Computed values

formula & symmetry & system & method & remark & defect formation energy with E$_F$ halfway between the VBM and CBM [eV] \\
\hline
In4Se3 & Pnnm & Cl on Se's site, site 4g at 0.34 0.42 0, in the growth that favours it most & r2SCAN+rVV10 with HSE06 band edges & - & 0.12 \\
terbium(III) sulfide & Pnma & zirconium on the terbium site, Wyckoff position 4c at (0.01, 0.25, 0.19), growth conditions giving the defect its lowest formation energy & r2SCAN with HSE06 band edges & - & -0.60 \\
CuAu-ordered AlGaN$_2$ & - & interstitial nitrogen, at the chemical potential limit most favorable to the defect & r2SCAN with HSE06 band edges & - & 5.77 \\
CaSrF$_4$ & R-3m & fluorine vacancy, Wyckoff position 6c at (0, 0, 0.13), growth conditions giving the defect its lowest formation energy & r2SCAN with HSE06 band edges & - & -2.42 \\
Pr$_4$Na$_5$Si$_4$O$_{16}$F & I-4 & fluorine vacancy, at the chemical potential limit most favorable to the defect & r2SCAN with HSE06 band edges & - & -1.24 \\
copper selenophosphate & I-42m & copper vacancy, at (0, 0, 0) on Wyckoff site 2a, growth optimized to form this defect & r2SCAN with HSE06 band edges & - & -0.26 \\
AlZnSbTe & R3m & magnesium on the aluminum site, at the chemical potential limit most favorable to the defect & r2SCAN+rVV10 with HSE06 band edges & - & 0.43 \\
CuZnGaSe3 & Cm & Mg on Cu's site, in the growth that favours it most & r2SCAN with HSE06 band edges & - & 0.39 \\
Be$_3$ZnTe$_4$ & P-43m & tellurium vacancy, at the chemical potential limit most favorable to the defect & r2SCAN with HSE06 band edges & further charges may be stable & 2.96 \\
AGGS & I-4 & magnesium on the gallium site, at the chemical potential limit most favorable to the defect & r2SCAN with HSE06 band edges & further charges may be stable & 0.39 \\
AlInSb$_2$ & P-4m2 & silicon on the aluminum site, at the chemical potential limit most favorable to the defect & r2SCAN+rVV10 with HSE06 band edges & - & 0.93 \\
BaZn3Sn4O12 & Im-3 & K on Ba's site, in the growth that favours it most & r2SCAN with HSE06 band edges & - & 0.43 \\
Ca$_4$Si$_2$O$_7$F$_2$ & P2$_1$/c & phosphorus on the silicon site, at (0.35, 0.69, 0.88), Wyckoff 4e, for the growth condition that minimizes the defect's E$_f$ & r2SCAN with HSE06 band edges & - & -0.22 \\
beta-MgMoO4 & C2/m & Li on Mg's site, site 4g at 0 0.18 0, in the growth that favours it most & r2SCAN with HSE06 band edges & - & 0.63 \\
Tl3Cu3Ta2S8 & C2 & Tl vacancy, site 2a at 0 0 0, in the growth that favours it most & r2SCAN+rVV10 with HSE06 band edges & - & 0.14 \\
Mg$_2$Na$_{14}$Te$_9$ & P-3 & praseodymium on the sodium site, 6g site at (0.02, 0.35, 0.09), under growth conditions most favorable to the defect & r2SCAN+rVV10 with HSE06 band edges & further charges may be stable & 0.84 \\